Calculated properties

* 3C-SiC, P–C defect pair (P_Si–C_Si): r2SCAN binding energy for (C_Si-P_Si)^{+1} from C_Si^{0} + P_Si^{+1} (positive means attraction) 0.01 eV
* bixbyite In2O3, vacancy–Hf defect pair (v_In–Hf_In): PBE0 (remark: Hf_In–v_In(+2) can rearrange into a lower defect; the host may rearrange around Hf_In–v_In(+2); the host may rearrange around v_In(+1)) binding energy for (Hf_In-v_In)^{+2} from Hf_In^{+1} + v_In^{+1} (positive means attraction) 0.20 eV
* monoclinic HfO2 in #14, Si–Ca defect pair (Si_Hf–Ca_Hf): PBE0 (remark: some electrons of Ca_Hf–Si_Hf(-3) may be the host's own) binding energy for (Ca_Hf-Si_Hf)^{-3} from Ca_Hf^{-2} + Si_Hf^{-1} (positive means attraction) 0.21 eV
* cubic Y2O3 in Ia-3, Al on Y's site next to Si on Y's site: HSE06 (remark: some electrons of Al_Y–Si_Y(-2) may be the host's own) binding energy for (Al_Y-Si_Y)^{-2} from Al_Y^{-1} + Si_Y^{-1} (positive means attraction) 0.36 eV
* monoclinic ZrO2 in P21/c, Hf on Zr's site next to La on Zr's site: PBE0 binding energy for (Hf_Zr-La_Zr)^{0} from Hf_Zr^{0} + La_Zr^{0} (positive means attraction) 0.04 eV, binding energy for (Hf_Zr-La_Zr)^{-1} from Hf_Zr^{0} + La_Zr^{-1} (positive means attraction) 0.01 eV
* monoclinic InGaZnO4 in #10, F–Sn defect pair (F_i–Sn_In), ordered mixed crystal: r2SCAN (remark: Sn_In–F_i(+1) is lower with its parts further apart; the host may rearrange around Sn_In–F_i(+1); Sn_In–F_i can rearrange into a lower defect; F_i can rearrange into a lower defect) binding energy for (Sn_In-F_i)^{+1} from Sn_In^{+1} + F_i^{0} (positive means attraction) -0.03 eV
* HfZrO4 in Pc, Al on Hf's site next to La on Hf's site, an ordered alloy: r2SCAN (remark: the host may rearrange around Al_Hf–La_Hf(+2); the host may rearrange around Al_Hf(+1); the host may rearrange around La_Hf(+1)) binding energy for (Al_Hf-La_Hf)^{+2} from Al_Hf^{+1} + La_Hf^{+1} (positive means attraction) 0.87 eV
* hexagonal La2O3, vacancy–Hf defect pair (v_La–Hf_La): HSE06 (remark: the host may rearrange around v_La(-1)) binding energy for (Hf_La-v_La)^{0} from Hf_La^{+1} + v_La^{-1} (positive means attraction) 0.90 eV
* wurtzite GaN, Si–Li defect pair (Si_Ga–Li_Ga): HSE06 binding energy for (Li_Ga-Si_Ga)^{+1} from Li_Ga^{0} + Si_Ga^{+1} (positive means attraction) 0.35 eV, binding energy for (Li_Ga-Si_Ga)^{0} from Li_Ga^{-1} + Si_Ga^{+1} (positive means attraction) 0.73 eV, binding energy for (Li_Ga-Si_Ga)^{-1} from Li_Ga^{-2} + Si_Ga^{+1} (positive means attraction) 1.10 eV
* wurtzite ZnO in P63mc, F on O's site next to Li on Zn's site: r2SCAN (remark: Li_Zn probably holds its hole too weakly here) binding energy for (F_O-Li_Zn)^{0} from F_O^{+1} + Li_Zn^{-1} (positive means attraction) 0.85 eV
* c-Si, N–Au defect pair (N_Si–Au_Si): r2SCAN binding energy for (Au_Si-N_Si)^{+1} from Au_Si^{0} + N_Si^{+1} (positive means attraction) 1.43 eV, binding energy for (Au_Si-N_Si)^{0} from Au_Si^{0} + N_Si^{0} (positive means attraction) 1.54 eV, binding energy for (Au_Si-N_Si)^{-1} from Au_Si^{-1} + N_Si^{0} (positive means attraction) 1.52 eV
* zinc-blende BN, Si–O defect pair (Si_B–O_N): r2SCAN binding energy for (O_N-Si_B)^{+2} from O_N^{+1} + Si_B^{+1} (positive means attraction) -0.91 eV, binding energy for (O_N-Si_B)^{0} from O_N^{-1} + Si_B^{+1} (positive means attraction) 1.94 eV
* α-quartz SiO2 in P3221, B on Si's site next to interstitial Cu: r2SCAN (remark: the host may rearrange around B_Si–Cu_i(-2); the host may rearrange around Cu_i(-1)) binding energy for (B_Si-Cu_i)^{-2} from B_Si^{-1} + Cu_i^{-1} (positive means attraction) 0.04 eV
* wurtzite AlN in #186, Li–Li defect pair (Li_Al–Li_Al): PBE0 (remark: Li_Al–Li_Al can rearrange into a lower defect) binding energy for (Li_Al-Li_Al)^{-1} from Li_Al^{-1} + Li_Al^{0} (positive means attraction) 0.46 eV, binding energy for (Li_Al-Li_Al)^{-2} from Li_Al^{-1} + Li_Al^{-1} (positive means attraction) -0.16 eV, binding energy for (Li_Al-Li_Al)^{-3} from Li_Al^{-2} + Li_Al^{-1} (positive means attraction) -0.55 eV
* alpha-Al2O3, Si–Ge defect pair (Si_Al–Ge_Al): r2SCAN binding energy for (Ge_Al-Si_Al)^{+2} from Ge_Al^{+1} + Si_Al^{+1} (positive means attraction) -0.42 eV, binding energy for (Ge_Al-Si_Al)^{0} from Ge_Al^{-1} + Si_Al^{+1} (positive means attraction) 0.58 eV, binding energy for (Ge_Al-Si_Al)^{-2} from Ge_Al^{-1} + Si_Al^{-1} (positive means attraction) 1.38 eV
* diamond-cubic Ge, In–B defect pair (In_Ge–B_Ge): HSE06 binding energy for (B_Ge-In_Ge)^{-2} from B_Ge^{-1} + In_Ge^{-1} (positive means attraction) -0.15 eV
* orthorhombic Si2N2O in #36, vacancy–vacancy defect pair (v_Si–v_N): r2SCAN (remark: v_N–v_Si(-2) can rearrange into a lower defect; v_N–v_Si can rearrange into a lower defect; v_N(0) can rearrange into a lower defect; v_N can rearrange into a lower defect; the host may rearrange around v_Si(-2); v_Si can rearrange into a lower defect) binding energy for (v_N-v_Si)^{-2} from v_N^{0} + v_Si^{-2} (positive means attraction) 5.21 eV
* β-Ga2O3 in C2/m, Al on Ga's site next to N on O's site: HSE06 binding energy for (Al_Ga-N_O)^{+1} from Al_Ga^{0} + N_O^{+1} (positive means attraction) -0.08 eV, binding energy for (Al_Ga-N_O)^{0} from Al_Ga^{0} + N_O^{0} (positive means attraction) -0.11 eV, binding energy for (Al_Ga-N_O)^{-1} from Al_Ga^{0} + N_O^{-1} (positive means attraction) -0.17 eV
* cubic Sc2O3, H–N defect pair (H_i–N_O): HSE06 (remark: N_O–H_i(+5) may not be converged) binding energy for (N_O-H_i)^{+5} from N_O^{+4} + H_i^{+1} (positive means attraction) -0.73 eV
* beta-Si3N4, Si–Hf defect pair (Si_N–Hf_Si): HSE06 (remark: Hf_Si–Si_N(+4) may not be converged) binding energy for (Hf_Si-Si_N)^{+4} from Hf_Si^{0} + Si_N^{+2} + 2 h⁺ (positive means attraction) 3.46 eV
* zinc-blende GaAs in F-43m, Se on As's site next to Sn on Ga's site: HSE06 binding energy for (Se_As-Sn_Ga)^{+2} from Se_As^{+1} + Sn_Ga^{+1} (positive means attraction) -0.48 eV, binding energy for (Se_As-Sn_Ga)^{0} from Se_As^{+1} + Sn_Ga^{+1} + 2 e⁻ (positive means attraction) 0.15 eV
* zircon-type HfSiO4, Ti–La defect pair (Ti_Hf–La_Hf): HSE06 binding energy for (La_Hf-Ti_Hf)^{+2} from La_Hf^{+1} + Ti_Hf^{+1} (positive means attraction) 0.46 eV, binding energy for (La_Hf-Ti_Hf)^{+1} from La_Hf^{+1} + Ti_Hf^{0} (positive means attraction) 0.46 eV, binding energy for (La_Hf-Ti_Hf)^{0} from La_Hf^{0} + Ti_Hf^{0} (positive means attraction) 0.49 eV, binding energy for (La_Hf-Ti_Hf)^{-1} from La_Hf^{-1} + Ti_Hf^{0} (positive means attraction) 0.08 eV, binding energy for (La_Hf-Ti_Hf)^{-2} from La_Hf^{-1} + Ti_Hf^{-1} (positive means attraction) -0.22 eV, binding energy for (La_Hf-Ti_Hf)^{-3} from La_Hf^{-1} + Ti_Hf^{-2} (positive means attraction) -0.47 eV
* rutile GeO2, H–vacancy defect pair (H_i–v_O): PBE0 (remark: the atom fills the vacancy) binding energy for (v_O-H_i)^{+1} from v_O^{0} + H_i^{+1} (positive means attraction) 1.32 eV
* C in Fd-3m, As on C's site next to a vacancy of C: HSE06 binding energy for Fermi level at the valence band maximum (positive means attraction) 4.44 eV, binding energy for Fermi level in the middle of the gap (positive means attraction) 8.46 eV, binding energy for Fermi level at the conduction band minimum (positive means attraction) 10.39 eV, binding energy for neutral pair from neutral constituents (positive means attraction) 10.00 eV